(101) wall between head-to-tail 90° domains in the polar o-phase (Pca21) of Hf0.75Zr0.25O2, a twin that exchanges a and c, by the operation (c,-b,a), cations ordered with one Zr in each 12-atom cell | PBEsol (remark: not checked against measurements) | DW energy: 587.8 mJ/m² | barrier for rigid one-step wall motion, O staying in its cation tetrahedron: 70.2 mJ/m² | change in polarization across the wall, with oxygen staying in its cation tetrahedron: 75.6 μC cm⁻²
clean (2 × 1) Si(001) surface, band of the Si-Si stretch of SiH2 bonded to Si (one mode per cell) at the reacting site after the step Si2H6(g) → Si2H5* + H* (at the two atoms of one dimer (bare Si and bare Ge)), simulation cell of 2.4 nm² | rev-vdW-DF2 (remark: the product may have lower forms) | harmonic vibrational frequency: 410 cm⁻¹
amorphous In-Ga-Zn oxide (In:Ga:Zn = 1:3:2), O atom (bonded to 2 In, 1 Ga and 1 Zn; 3.31 Å from the defect) at interstitial H (charge -1; as a hydroxyl; nearest metals Ga at 2.4 Å, Ga at 2.4 Å, In at 2.6 Å, In at 2.6 Å and Ga at 3.0 Å) | LAK on r2SCAN geometries (remark: such values missed their lab check; a learned potential made the glass; it may ionize in a larger cell; metals trap two of the electrons, and in HSE06 such forms are almost never as stable as charge +1) | nuclear quadrupole coupling constant C_Q of ¹⁷O: 3.92 MHz
SiCl4 adsorbed on bare tetragonal SrTiO3(001) with TiO2 termination, adsorbed without dissociation, 0.83/nm² | r2SCAN+rVV10 (remark: not checked against measurements; the real surface's reconstruction is left out; at best metastable, as a reacted form is lower in r2SCAN+rVV10) | binding energy to the surface (negative if bound): -2.14 eV
asymmetrical 19° grain boundary (5 2 -7 -16)/(1 5 -6 -17) of hcp Ru | r²SCAN | excess volume per unit area: 0.29 Å | d_min(Ru-Ru): 2.37 Å
amorphous In-Ga-Zn-O (In:Ga:Zn = 1:2:1), Ga atom (bonded to 5 O at 1.86 to 2.28 Å), sample 1, generated by quenching, no defect introduced | LAK on r2SCAN geometries (remark: such values missed their lab check; a learned potential made the glass) | ⁷¹Ga quadrupolar coupling constant C_Q: -12.8 MHz
a single N adatom on bare ZrN(100) | transition-state theory on RPBE (remark: the same calculation in r2SCAN+rVV10 missed its lab check on barriers; the program warned about an electronic state; the prefactor is assumed, and may be tenfold off) | per-path rate constant for hopping in the lowest-barrier direction at 25 °C: 940 s⁻¹ | per-path rate constant for hopping in the lowest-barrier direction at 100 °C: 110000 s⁻¹ | per-path rate constant for hopping in the lowest-barrier direction at 250 °C: 2.8e+07 s⁻¹ | per-path rate constant for hopping in the lowest-barrier direction at 400 °C: 6.3e+08 s⁻¹
Pca2₁ Hf0.5Zr0.5O2 with 18.8% Sb on cation sites, compensated by vacancies on 4.69% of O sites, zero pressure, one Hf13Zr13Sb6O61 SQS | PBEsol (remark: not checked against measurements) | direction-averaged optical permittivity: 5.68
intermediate of the gas-phase ligand exchange Mo(N(CH3)2)4 + Al(CH3)2Cl → Mo(N(CH3)2)3Cl + Al(N(CH3)2)(CH3)2, singlet spin state, old bonds retained alongside the new | ωB97X-D3(BJ) | ΔS(298 K, 1 bar) relative to separated reactants: -206.8 J/(mol K) | net charge of the first reactant fragment from Hirshfeld population analysis: 0.23 e
diffusion of the Si vacancy along the coincidence interface of tetragonal MoSi2(110) with N-terminated WC-type TaN(0001), matched at 4:9 surface cells, rotated by 0.1°, TaN strained by 2.8% and 2.5% | RPBE (remark: the same calculation in r2SCAN missed its lab check; an idealized interface) | migration energy barrier in the [-111] direction: 1.45 eV | Ea for in-plane migration perpendicular to [-111]: 1.45 eV | minimum migration barrier over directions, relative to the bulk value: 0.92 eV | migration barrier in the easiest direction minus the bulk's, plus the segregation energy: -0.68 eV
clean W(110) surface, reaction Hf(NMe2)4 → Hf(NMe2)3* + NMe2* (Hf(NMe2)4 = tetrakis(dimethylamido)hafnium) at a full inhibitor layer of ethanethiol (bound by EtSH → C2H5S* + ½ H2; 6.1 per nm²), less one molecule per cell,, A = 1.48 nm², P = 10 Pa | transition-state theory on optB88-vdW//r2SCAN+rVV10 (remark: not checked against measurements; an unconfirmed saddle; with estimated vibrations) | log10 of the first-order rate constant for reaction of the adsorbed species, in s⁻¹, at 250 °C: -11.5
amorphous In-Ga-Zn-O (In:Ga:Zn = 5:1:6), O atom (bonded to 1 Ga and 3 Zn; 3.85 Å from the defect) at an O vacancy (charge 0; the missing O was bonded to 1 In, 1 Ga and 2 Zn; nearest metals Ga at 1.7 Å, In at 1.8 Å, Zn at 1.9 Å, Zn at 2.8 Å and Zn at 2.9 Å) | HSE06 on r2SCAN geometries (remark: such values missed their lab check; a learned potential made the glass) | nuclear quadrupole coupling constant C_Q of ¹⁷O: 4.39 MHz